First-principles data

| formula | symmetry | case | functional | remark | result |
|---|---|---|---|---|---|
| tetragonal MgZn2S2Se | I-4m2, #119 | (100) surface, film thickness 6.0 Å | DFT (PBE) | - | average nearest-neighbor distance 2.361 angstrom; film thickness measured between the outermost atomic centers 4.359 angstrom; minimum nearest-neighbour distance 2.304 angstrom |
| cubic CoCuAl | F-43m, #216 | (110) surface, film thickness 9.8 Å | DFT (PBE) | doubtful: the cells may differ in a second way, such as a distortion that only some of them made, so their differences needn't come from the stated change | average nearest-neighbor distance 2.381 angstrom; film thickness measured between the outermost atomic centers 8.293 angstrom; minimum nearest-neighbour distance 2.227 angstrom |
| monoclinic ordered MoTe1.5S0.5 | Cm, #8 | isolated sheet, 2L | r²SCAN+rVV10 | - | average nearest-neighbor distance 2.562 angstrom; distance between the outermost atomic planes 10.79 angstrom; average interlayer spacing 7.053 angstrom |
| tetragonal Hf2VRh | P4/mmm, #123 | (110) surface, film thickness 9.1 Å | DFT (PBEsol) | - | average nearest-neighbor distance 2.644 angstrom; film thickness measured between the outermost atomic centers 6.984 angstrom; minimum nearest-neighbour distance 2.553 angstrom |
| trigonal VSSe | P3m1, #156 | isolated sheet, 4L | PBE+D3(BJ) | - | average nearest-neighbor distance 2.382 angstrom; distance between the outermost atomic planes 20.48 angstrom; average interlayer spacing 5.805 angstrom |
| orthorhombic ordered W0.5Mo1.5N | Imm2, #44 | (100) surface, film thickness 6.3 Å | DFT (PBEsol) | - | average nearest-neighbor distance 2.061 angstrom; film thickness measured between the outermost atomic centers 4.472 angstrom; minimum nearest-neighbour distance 1.980 angstrom |
| orthorhombic ordered WGe0.5Si1.5 | Amm2, #38 | (010) surface, film thickness 9.2 Å | DFT (PBE) | - | average nearest-neighbor distance 2.541 angstrom; film thickness measured between the outermost atomic centers 7.519 angstrom; minimum nearest-neighbour distance 2.495 angstrom |
| Ta | - | (110) thin film, ca. 9 Å thick, outermost tantalum exchanged for titanium | DFT (PBE) | - | average nearest-neighbor distance 2.733 angstrom; distance between the outermost atomic planes 6.710 angstrom; d_NN between a substituted site and the rest of the film 2.733 angstrom |
| FeB-type TiSi | - | (001) surface, film thickness 4.9 Å | DFT (LDA) | - | average nearest-neighbor distance 2.434 angstrom; film thickness measured between the outermost atomic centers 4.274 angstrom; minimum nearest-neighbour distance 2.352 angstrom |
| Sb3In2 | P-3m1 | (10-11) surface, 7.1 Å film | DFT (PBE) | - | average nearest-neighbor distance 2.955 angstrom; film thickness measured between the outermost atomic centers 5.907 angstrom; minimum nearest-neighbour distance 2.802 angstrom |
| wurtzite AlAs | P6_3mc, #186 | (11-20) surface, film thickness 10.1 Å | DFT (PBE) | - | average nearest-neighbor distance 2.456 angstrom; film thickness measured between the outermost atomic centers 8.493 angstrom; minimum nearest-neighbour distance 2.421 angstrom |
| BaAgNiP2 | I-4m2 | (100) surface, 8.2 Å film | DFT (PBEsol) | - | average nearest-neighbor distance 2.448 angstrom; film thickness measured between the outermost atomic centers 7.751 angstrom; minimum nearest-neighbour distance 2.192 angstrom |
| BaSr3F4I4 | - | isolated sheet | DFT (PBEsol) | - | average nearest-neighbor distance 2.798 angstrom; distance between the outermost atomic planes 6.037 angstrom; unit-cell edge length a 6.007 angstrom; mean nearest-neighbour (NN) distance of strontium for a coordination number of 4 2.487 angstrom |
| tetragonal CeFeSi | P4/nmm, #129 | (100) surface, film thickness 6.0 Å | DFT (PBEsol) | - | average nearest-neighbor distance 2.423 angstrom; film thickness measured between the outermost atomic centers 4.377 angstrom; minimum nearest-neighbour distance 2.288 angstrom |
| orthorhombic Ta3CN2 | Ama2, #40 | (010) surface, film thickness 9.1 Å | DFT (PBE) | - | average nearest-neighbor distance 2.048 angstrom; film thickness measured between the outermost atomic centers 8.108 angstrom; minimum nearest-neighbour distance 1.960 angstrom |
| hexagonal LiZn3 | P6_3/mmc, #194 | (0001) surface, film thickness 4.4 Å | DFT (PBE) | - | average nearest-neighbor distance 2.698 angstrom; film thickness measured between the outermost atomic centers 3.042 angstrom; minimum nearest-neighbour distance 2.663 angstrom |